DFT results

optB88-vdW gives HfSeH2 (R-3m) (-1% biaxial strain in the (0001) plane) a volume of 12.5 Å³/atom.
MACE-MPA-0 (machine-learned potential) gives Au2 Ti1 (I4/mmm, no. 139) (+2.4% (100) biaxial strain) a lowest optical phonon at the zone centre (negative if imaginary) of 99.79 cm⁻¹.
PET-OMAD-S (machine-learned potential) gives SnSiGe2 (Pm) (+2% uniaxial strain along [010]) a volume of 25.0 Å³/atom.
DFT-r2SCAN predicts that hexagonal cadmium sulphide (+1% [0001] uniaxial strain) has a computed smallest direct gap of 1.584 eV. In the lab, unstrained CdS (P63mc) shows a band gap of 2.4 eV (295 K).